{"compound": "ReO3-type FeF3", "space_group": "Pm-3m", "system": "spins up-up-down-down", "method": "OFR2", "computed band gap [eV]": 0.15}
{"compound": "Ca2ZrO4", "space_group": "I4/mmm", "method": "DSH", "computed band gap [eV]": 5.92}
{"compound": "ordered Mo0.5W0.5O3", "space_group": "P4mm", "method": "HSE06 hybrid DFT", "computed band gap [eV]": 1.22}
{"compound": "CdHg3Mg4S2Se6", "space_group": "Cm", "system": "+1% uniaxial strain along [010]", "method": "N12-SX", "computed band gap [eV]": 1.15}
{"compound": "RuNiCuAl", "space_group": "P4mm", "method": "vdW-DF-cx", "computed band gap [eV]": 0.00}
{"compound": "InSbSe2", "space_group": "P4/mmm", "method": "DFT (PBEsol)", "computed band gap [eV]": 0.00}
{"compound": "Zr3NO", "space_group": "R-3", "method": "r2SCAN meta-GGA", "computed band gap [eV]": 0.00}
{"compound": "LaBi", "space_group": "P4/mmm", "system": "on the lattice of LaSb", "experimental value": "unstrained LaBi (NaCl type, Fm-3m): band gap = 0 eV (a metal, no gap)", "method": "r2SCAN meta-GGA", "computed band gap [eV]": 0.00}